InAlAs2 (R3m); r²SCAN with spin–orbit coupling; undoped conductivity over relaxation time (600 K) 0.00013 ×10¹⁸ per Ω m s; undoped conductivity over relaxation time (900 K) 0.0069 ×10¹⁸ per Ω m s
CaIn2P2 (R-3m); r²SCAN with spin–orbit coupling (remark: The undoped crystal's own electrons and holes change the coefficient by 10 μV/K or more up to 10¹⁸ per cm³ at 900 K, and the second set's often at heavier doping and lower temperature too. Those values hang on the gap, and on giving electrons and holes the same relaxation time. r2SCAN usually makes a gap too narrow. HSE06 gives these bands a gap of 1.13 eV); undoped conductivity over relaxation time (600 K) 0.0016 ×10¹⁸ per Ω m s; undoped conductivity over relaxation time (900 K) 0.045 ×10¹⁸ per Ω m s
ZrNiSi (Pnma); HSE06 with spin–orbit coupling; undoped conductivity over relaxation time (a, 300 K) 21 ×10¹⁸ per Ω m s; undoped conductivity over relaxation time (a, 600 K) 23 ×10¹⁸ per Ω m s; undoped conductivity over relaxation time (a, 900 K) 26 ×10¹⁸ per Ω m s; undoped conductivity over relaxation time (b, 300 K) 38 ×10¹⁸ per Ω m s; undoped conductivity over relaxation time (b, 600 K) 42 ×10¹⁸ per Ω m s; undoped conductivity over relaxation time (b, 900 K) 49 ×10¹⁸ per Ω m s
Cu2MgRh4S8 (R-3m); r²SCAN with spin–orbit coupling (remark: The undoped crystal's own electrons and holes change the coefficient by 10 μV/K or more up to 10¹⁸ per cm³ at 300 K, up to 10²⁰ at 600 K and up to 10²¹ at 900 K, and the second set's often at heavier doping and lower temperature too. Those values, of which some even have their sign reversed, hang on the gap, and on giving electrons and holes the same relaxation time. r2SCAN usually makes a gap too narrow. HSE06 gives these bands a gap of 0.98 eV); undoped conductivity over relaxation time (a, 300 K) 0.011 ×10¹⁸ per Ω m s; undoped conductivity over relaxation time (a, 600 K) 0.70 ×10¹⁸ per Ω m s; undoped conductivity over relaxation time (a, 900 K) 3.2 ×10¹⁸ per Ω m s; undoped conductivity over relaxation time (c, 300 K) 0.0093 ×10¹⁸ per Ω m s; undoped conductivity over relaxation time (c, 600 K) 0.71 ×10¹⁸ per Ω m s; undoped conductivity over relaxation time (c, 900 K) 3.6 ×10¹⁸ per Ω m s
CaRhIn4 (Pmma); r²SCAN with spin–orbit coupling (remark: The undoped crystal's own electrons and holes change the coefficient by 10 μV/K or more up to 10²¹ per cm³ at 300 K, up to 10²¹ at 600 K and up to 10²¹ at 900 K, and the second set's often at heavier doping and lower temperature too. Those values, of which some even have their sign reversed, hang on the overlap, and on giving electrons and holes the same relaxation time. HSE06 gives these bands no gap); undoped conductivity over relaxation time (300 K) 260 ×10¹⁸ per Ω m s; undoped conductivity over relaxation time (600 K) 260 ×10¹⁸ per Ω m s; undoped conductivity over relaxation time (900 K) 250 ×10¹⁸ per Ω m s
AgAlSnTe4 (I-4); HSE06 with spin–orbit coupling; undoped conductivity over relaxation time (600 K) 0.00021 ×10¹⁸ per Ω m s; undoped conductivity over relaxation time (900 K) 0.0090 ×10¹⁸ per Ω m s
GeNb3S6 (P63/mcm); r²SCAN with spin–orbit coupling (remark: The undoped crystal's own electrons and holes change the coefficient by 10 μV/K or more up to 10²¹ per cm³ at 300 K, up to 10²¹ at 600 K and up to 10²¹ at 900 K, and the second set's often at heavier doping and lower temperature too. Those values hang on the overlap, and on giving electrons and holes the same relaxation time. r2SCAN can close a real gap. HSE06 gives these bands no gap); undoped conductivity over relaxation time (a, 300 K) 160 ×10¹⁸ per Ω m s; undoped conductivity over relaxation time (a, 600 K) 160 ×10¹⁸ per Ω m s; undoped conductivity over relaxation time (a, 900 K) 150 ×10¹⁸ per Ω m s; undoped conductivity over relaxation time (c, 300 K) 9.0 ×10¹⁸ per Ω m s; undoped conductivity over relaxation time (c, 600 K) 9.8 ×10¹⁸ per Ω m s; undoped conductivity over relaxation time (c, 900 K) 11 ×10¹⁸ per Ω m s
ZrSe3 (P21/m); r²SCAN with spin–orbit coupling (remark: The undoped crystal's own electrons and holes change the coefficient by 10 μV/K or more up to 10¹⁸ per cm³ at 600 K and up to 10¹⁹ at 900 K, and the second set's often at heavier doping and lower temperature too. Those values, of which some even have their sign reversed, hang on the gap, and on giving electrons and holes the same relaxation time. r2SCAN usually makes a gap too narrow. HSE06 gives these bands a gap of 0.93 eV); undoped conductivity over relaxation time (300 K) 9e-05 ×10¹⁸ per Ω m s; undoped conductivity over relaxation time (600 K) 0.060 ×10¹⁸ per Ω m s; undoped conductivity over relaxation time (900 K) 0.66 ×10¹⁸ per Ω m s